Calculated properties

At the RPBE level, a regular Zn-O bond near the boundary between an amorphous SiO2 layer and its amorphous InGaZnO4 underlayer (model 2) (0.1 Å into the amorphous SiO2 from interface 1, total charge 0, reaction: Zn-O + H2O → Zn-OH + H-O) (remark: one path at one site in one model; not checked against measurements) shows an energy of the final state with respect to the neutral site plus free H2O of 0.58 eV.
According to DFT (r2SCAN), missing O atom near the interface of a Si4O5N2 film on Si(001) (0.3 Å into the amorphous Si4O5N2 from interface 1, total charge 0, reaction: Si-Si + H2O → Si-OH + H-Si) (remark: one path at one site in one model; an end point may not be fully relaxed; the path dips below its end; not checked against measurements) has an energy of the final state with respect to the neutral site plus free H2O of 0.66 eV.
According to hybrid DFT (HSE06), a regular Si-N bond near the interface of Si3N4 on the polar faces of GaN (1.1 Å into the amorphous Si3N4 from interface 2, the N face, (000-1), of GaN against Si3N4, total charge 0, reaction: Si-N + H2O → Si-OH + H-N) (remark: one path at one site in one model; the bonds that change differ from those named; an end point may not be fully relaxed; may include a change elsewhere in the stack; the path dips below its end; not checked against measurements) has an energy of the final state with respect to the neutral site plus free H2O of -0.13 eV.
According to r²SCAN+rVV10, a regular Zn-O bond near the interface of amorphous HfO2 on amorphous InGaZn4O7 (0.2 Å into the amorphous HfO2 from interface 1, total charge 0, reaction: among the atoms of Zn-O + H2O, a step that breaks O-Hf and O-H and forms Ga-O, Zn-O, Zn-O, O-Hf and O-H) (remark: one path at one site in one model; the products have a lower arrangement; not checked against measurements) has an energy of the final state with respect to the neutral site plus free H2O of -0.05 eV.
At the HISS level, intact Zn–O bond near the amorphous HfO2/amorphous InGa3Zn2O8 interface (0.3 Å into the amorphous HfO2 from interface 1, total charge 0, reaction: Zn-O + H2O → Zn-OH + H-O) (remark: one path at one site in one model; an end point may not be fully relaxed; the path dips below its end; not checked against measurements) shows an energy of the final state with respect to the neutral site plus free H2O of 0.47 eV.